Calculated properties

- amorphous indium gallium oxide with an atomic In:Ga ratio of 1:1, Ga atom (bonded to 5 O at 1.89 to 2.00 Å), defect-free quenched configuration #7: LAK on r2SCAN geometries (remark: such values missed their lab check; a learned potential made the glass) NQCC C_Q for Ga-71 -21.7 MHz
- amorphous Ga-Zn oxide (Ga:Zn = 1:1), Ga atom (bonded to 4 O; 2.41 Å from the defect) at interstitial H (charge +1; as a hydroxyl; nearest metals Ga at 2.4 Å, Zn at 2.4 Å, Ga at 3.0 Å, Zn at 3.1 Å and Zn at 3.5 Å): LAK on r2SCAN geometries (remark: such values missed their lab check; a learned potential made the glass; the sign means little, as η is near 1) NQCC C_Q for Ga-71 16.4 MHz